At the r²SCAN level, Sr2ScRuO6 [P2_1/c] shows a formation energy of -2.77 eV/atom. At the r2SCAN+rVV10 level, Gd<sub>2</sub>YO<sub>3</sub>ClF<sub>2</sub> [P-3m1, no. 164] shows a formation energy of -3.95 eV/atom. According to HSE06, BaSr<sub>2</sub>Be<sub>2</sub>O<sub>3</sub>TeSe [R3, no. 146] has a formation energy of -2.55 eV/atom. According to r2SCANh, Ag<sub>23</sub>InBAs<sub>7</sub>S<sub>32</sub> [P1, no. 1] has a formation energy of -0.20 eV/atom. According to HSE06+D3, Cs<sub>2</sub>CdGeSe<sub>4</sub> [I-42m, no. 121] has a formation energy of -0.96 eV/atom. According to r²SCAN, Ca5Si2N6 [C2/m] has a formation energy of -1.33 eV/atom. According to r2SCAN+rVV10, CdIn<sub>2</sub>SnN<sub>4</sub> [I-4, no. 82] has a formation energy of -0.03 eV/atom. According to r²SCAN, Tl<sub>2</sub>MgO<sub>4</sub> [P4<sub>1</sub>22, no. 91] has a formation energy of -1.39 eV/atom. According to LDA, Zr3Te2 [I4/mmm] has a formation energy of -0.76 eV/atom. According to r2SCANh, Al<sub>7</sub>TiV<sub>7</sub>BO<sub>28</sub> [P1, no. 1] has a formation energy of -2.90 eV/atom. According to r²SCAN, CaAl<sub>2</sub>S<sub>4</sub> [Pnma, no. 62] has a formation energy of -1.61 eV/atom. At the r²SCAN level, Sn<sub>2</sub>NbO<sub>4</sub> [P4<sub>2</sub>/m, no. 84] shows a formation energy of -1.97 eV/atom. At the r²SCAN level, Ag<sub>3</sub>As<sub>2</sub>O<sub>7</sub> [C2/c, no. 15] shows a formation energy of -0.86 eV/atom. At the PBEsol level, Rh<sub>6</sub>CuIn<sub>5</sub> [C2/m, no. 12] shows a formation energy of -0.36 eV/atom. According to HSE06, AgPb3SiSe4Br3 [P63] has a formation energy of -0.69 eV/atom. At the r²SCAN level, Na2Ti4Nb5N11 [P-6m2] shows a formation energy of -1.45 eV/atom. At the r2SCAN+rVV10 level, Hg<sub>2</sub>Nb<sub>2</sub>O<sub>7</sub> [Fd-3m, no. 227] shows a formation energy of -2.05 eV/atom. At the r2SCANh level, MgAl<sub>26</sub>As<sub>26</sub>Te [F-43m, no. 216] shows a formation energy of -0.65 eV/atom. According to r²SCAN, Zn2Ge3O8 [C2/c] has a formation energy of -1.73 eV/atom. At the r²SCAN level, Ta<sub>6</sub>W<sub>5</sub>Bi<sub>2</sub> [I4/mmm, no. 139] shows a formation energy of -0.03 eV/atom. According to r²SCAN, RbGd<sub>2</sub>H<sub>2</sub>S<sub>2</sub> [R-3m, no. 166] has a formation energy of -1.50 eV/atom. According to r2SCAN+rVV10, MoTe<sub>2</sub>O<sub>7</sub> [P-1, no. 2] has a formation energy of -1.50 eV/atom. At the r2SCAN+rVV10 level, CsRbPdGe<sub>2</sub> [Pmma, no. 51] shows a formation energy of -0.25 eV/atom. At the r²SCAN level, NaZr6Co3NiSiAs6 [P3m1] shows a formation energy of -0.92 eV/atom.